Calculations on Tl on Si's site in diamond cubic Si [Fd-3m] (charge -1) with r²SCAN yield a nearest-neighbor Tl–Si distance (4 Si atoms) of 2.53 Å and a k_stretch(Tl–Si) for the 4 nearest Si atoms of 6.8 eV/Å².